hybrid DFT (HSE06) gives the (100) surface of SrHfVO5 (C2/c) (ending in O over O and SrHfVO, from the bulk band edges) a VBM depth below vacuum of 5.4 eV.

r2SCAN+rVV10 predicts that the (011̄8) face of CdGaSbSe (R3m) (top layer Se, then CdGaSb, from the bulk band edges) has a VBM depth below vacuum of 5.1 eV.

hybrid DFT (HSE06) gives the (001) surface of Cd2TeS (I-42d) (ending in half a plane of Cd over TeS, from the bulk band edges) a VBM depth below vacuum of 5.7 eV.

DFT (r2SCAN) predicts that the (011) surface of K2In2B2P4O16(OH)2 (P-1) (ending in O over K, from the bulk band edges) has a VBM depth below vacuum of 7.3 eV.

hybrid DFT (HSE06) predicts that the (110) face of Aurivillius-phase barium bismuth niobate (top layer a half-occupied layer of O, then BaBi₂Nb₂O₃, from the bulk band edges) has a VBM depth below vacuum of 7.2 eV.

DFT (r2SCAN) gives the (010) face of barium zincate (Cmcm) (top layer O, then Ba, from the bulk band edges) a VBM depth below vacuum of 4.9 eV.

DFT (r2SCAN) gives the (110) face of ZnAlON (Pmc2₁) (top layer ZnAlON, then ZnAlON, from the bulk band edges) a VBM depth below vacuum of 5.9 eV.

hybrid DFT (HSE06) predicts that the (100) face of In₂TiO₃ (Pnma) (top layer O, then O and In, from the bulk band edges) has a VBM depth below vacuum of 5.0 eV.

hybrid DFT (HSE06) predicts that the (0001) face of strontium zinc tantalate (P3̄m1) (top layer a half-occupied layer of Zn, then Sr, from the bulk band edges) has a VBM depth below vacuum of 5.6 eV.

hybrid DFT (HSE06) gives the (110) surface of Cu2BeSnSe4 (I-4) (ending in Se over CuSn, from the bulk band edges) a VBM depth below vacuum of 5.5 eV.

DFT (r2SCAN) gives the (110) face of BaPt(PO₄)₂ (C2/m) (top layer O, then P, O and 2 O, from the bulk band edges) a VBM depth below vacuum of 8.6 eV.

hybrid DFT (HSE06) gives the (10-17) surface of Bi2SnTe4 (R-3m) (ending in Te over Bi2SnTe2, from the bulk band edges) a VBM depth below vacuum of 4.8 eV.

hybrid DFT (HSE06) predicts that the (11-20) surface of Mg2InSbO6 (R3) (ending in O over O and O, from the bulk band edges) has a VBM depth below vacuum of 8.7 eV.

hybrid DFT (HSE06) predicts that the (101̄1) face of Ti₂FeNiSb₂ (R3m) (top layer Sb, then Ti and Ni, from the bulk band edges) has a VBM depth below vacuum of 5.2 eV.

hybrid DFT (HSE06) predicts that the (101̄) face of In₄(P₂S₆)₃ (P2₁/c) (top layer S (out of In₂P₂S₆), then PS₃ (out of InP₂S₆), InPS₃ (out of InP₂S₆), In₂P₂S₅ (out of In₂P₂S₆) and InP₂S₆, from the bulk band edges) has a VBM depth below vacuum of 7.0 eV.

DFT (r2SCAN) predicts that the (33-1) surface of Zn3TeS2 (Cc) (ending in Zn2TeS2 over Zn, from the bulk band edges) has a VBM depth below vacuum of 5.8 eV.

r2SCAN+rVV10 gives the (11-1) surface of Cd2Zn2TeSe3 (C2) (ending in ZnSe over CdSe, from the bulk band edges) a VBM depth below vacuum of 5.8 eV.

hybrid DFT (HSE06) gives the (010) face of Cu₂CdSnTe₃Se (Cm) (top layer Cu, then 2 Te, from the bulk band edges) a VBM depth below vacuum of 5.7 eV.

hybrid DFT (HSE06) gives the (101̄0) face of stillwellite-type calcium borophosphate (top layer O (out of CaO), then O, P, Ca (out of CaO) and O, from the bulk band edges) a VBM depth below vacuum of 8.1 eV.

r2SCAN+rVV10 gives the (101) face of ordered AgGa₀.₅Al₀.₅Se₂ (I4̄) (top layer Ag, then Se, Ag, Se and Ga, from the bulk band edges) a VBM depth below vacuum of 5.6 eV.

DFT (r2SCAN) predicts that the (0001) face of SrSbAsO₆ (P312) (top layer a half-occupied layer of Sr, then 3 O, from the bulk band edges) has a VBM depth below vacuum of 4.7 eV.

DFT (r2SCAN) gives the (001) face of Ag₆BiF₁₂ (P1̄) (top layer F, then Ag and F, from the bulk band edges) a VBM depth below vacuum of 6.5 eV.

hybrid DFT (HSE06) gives the (010) surface of Co2(TeO3)F2 (Pnma) (ending in F over Co, from the bulk band edges) a VBM depth below vacuum of 7.2 eV.

DFT (r2SCAN) gives the (011̄) face of K₂CdCr₂O₈·2H₂O (P1̄) (top layer KH, then O, from the bulk band edges) a VBM depth below vacuum of 6.0 eV.